Calculated properties

We ran HSE06 hybrid DFT on MgRuIn (space group Amm2) (-2.4% biaxial strain in the (001) plane) and found that its energy relative to the unstrained structure is 15.98 meV per atom and its average in-plane stress (tensile positive) is -6.498 GPa.
When MoCo4Al5 (space group P4/mmm) (+2.4% isotropic strain within the (001) plane) is calculated with HSE06 hybrid DFT (remark: doubtful), the energy relative to the unstrained structure is 16.62 meV per atom.
When Fe3Ir3Co8 (space group Cmmm) (-1.5% uniaxial strain along [010]) is calculated with r2SCAN meta-GGA (remark: doubtful), the energy relative to the unstrained structure is 1.200 meV per atom and the uniaxial stress σ (positive in tension) is -2.074 GPa.
When cubic CsPbCl3 (space group Pm-3m) (+0.5% isotropic strain within the (001) plane) is calculated with r2SCAN meta-GGA, the energy relative to the unstrained structure is 0.199 meV per atom and the average in-plane stress (tensile positive) is 0.311 GPa.
When Cd3ZnS3Te (space group P3m1) (uniaxial [11-20] strain of -1%) is calculated with Stillinger-Weber (force field), the energy relative to the unstrained structure is 0.773 meV per atom and the uniaxial stress σ (positive in tension) is -0.989 GPa.
When YMn2SnSi (space group I4mm) (uniaxial [110] strain of -1%) is calculated with PET-OMat-S (machine-learned potential), the energy relative to the unstrained structure is 0.864 meV per atom and the uniaxial stress σ (positive in tension) is -1.569 GPa.
We ran r2SCAN meta-GGA on In3AlP2Sb2 (space group Amm2) (uniaxial [100] strain of +1%) and found that its energy relative to the unstrained structure is 0.704 meV per atom and its uniaxial stress σ (positive in tension) is 0.794 GPa.
When Nb4Mo3Ni2 (space group P-3m1) (uniaxial [1-100] strain of -2.25%) is calculated with SevenNet-l3i5 (machine-learned potential), the energy relative to the unstrained structure is 1.525 meV per atom and the uniaxial stress σ (positive in tension) is -1.446 GPa.
When Lu3ScSb4 (space group Pm-3m) (-3% uniaxial strain along [111]) is calculated with DFT (PBEsol) (remark: doubtful), the energy relative to the unstrained structure is 2.723 meV per atom.
We ran GFN1-xTB (tight binding) on In4GaAlN6 (space group P3) (+1.5% [11-20]/[1-100] shear strain) and found that its energy relative to the unstrained structure is 0.229 meV per atom and its shear stress component is 0.529 GPa.
We ran r2SCAN meta-GGA on Nb4MoSi3C8 (space group P3m1) (biaxially strained by +1.6% in the (0001) plane, cell otherwise fixed) and found that its energy relative to the unstrained structure is 8.739 meV per atom and its average in-plane stress (tensile positive) is 6.939 GPa.
We ran DFT-LDA on SnBr2 (space group Pnma) (uniaxial [001] strain of +1.5%) and found that its energy relative to the unstrained structure is 0.198 meV per atom and its uniaxial stress σ (positive in tension) is 0.122 GPa.
When Sr2HfNiO6 (space group P4/mmm) (-1.5% isotropic strain within the (110) plane) is calculated with PET-OMat-S (machine-learned potential), the energy relative to the unstrained structure is 4.820 meV per atom and the average in-plane stress (tensile positive) is -4.053 GPa.
When OsO2F4 (space group P6_1) (+1% isotropic strain within the (0001) plane) is calculated with r²SCAN+D3(BJ), the energy relative to the unstrained structure is 0.285 meV per atom and the average in-plane stress (tensile positive) is 0.338 GPa.
We ran DFT (PBEsol) on Ga7P5Sb2 (space group R3m) (+0.75% isotropic strain within the (10-10) plane) and found that its energy relative to the unstrained structure is 0.809 meV per atom and its average in-plane stress (tensile positive) is 0.947 GPa.
We ran PET-OMAD-S (machine-learned potential) on NiAs-type MgTe (space group P6_3/mmc) (+4.5% isotropic strain within the (0001) plane) and found that its energy relative to the unstrained structure is 29.22 meV per atom and its average in-plane stress (tensile positive) is 3.796 GPa.
When monoclinic HfO2 (space group P21/c) (+1.5% shear strain between [010] and [001]) is calculated with PET-MAD-S 1.6 (machine-learned potential), the energy relative to the unstrained structure is 0.771 meV per atom and the shear stress component is 1.458 GPa.
We ran PET-OMat-S (machine-learned potential) on CSi5 (space group C222) (+1.5% isotropic strain within the (010) plane) and found that its energy relative to the unstrained structure is 3.761 meV per atom and its average in-plane stress (tensile positive) is 2.440 GPa.
We ran r2SCAN meta-GGA on Rh2O3(II)-type Fe2O3 (space group Pbcn) (-2.25% isotropic strain within the (100) plane) (remark: doubtful) and found that its energy relative to the unstrained structure is 10.05 meV per atom.
When zinc-blende HgSe (space group F-43m) (+4.5% [001]/[110] shear strain) is calculated with r2SCAN meta-GGA, the energy relative to the unstrained structure is 3.890 meV per atom and the shear stress component is 0.947 GPa.
We ran WC on perovskite KZnF3 (space group Pm-3m) (-1.2% isotropic strain within the (110) plane) and found that its energy relative to the unstrained structure is 1.965 meV per atom and its average in-plane stress (tensile positive) is -1.690 GPa.
When Zr4Pd4In2BiSb (space group I-4) (+1.5% biaxial strain in the (001) plane) is calculated with r2SCAN meta-GGA, the energy relative to the unstrained structure is 5.564 meV per atom and the average in-plane stress (tensile positive) is 2.704 GPa.
We ran r²SCAN+D3(BJ) on VSCl (space group C2/m) (uniaxial [010] strain of -2.4%) and found that its energy relative to the unstrained structure is 5.909 meV per atom and its uniaxial stress σ (positive in tension) is -3.781 GPa.
When In2O3 (space group Cmc2_1) (-1.5% isotropic strain within the (001) plane) is calculated with r2SCAN meta-GGA, the energy relative to the unstrained structure is 2.677 meV per atom and the average in-plane stress (tensile positive) is -1.462 GPa.